With GGA-PBEsol, we obtain for fcc Cu (ε_[110] = +1%, uniaxial) a room-temperature resistivity of 1.7 μΩ-cm. In experiments on unstrained Cu (fcc, Fm-3m), the resistivity is 1.69 μΩ cm.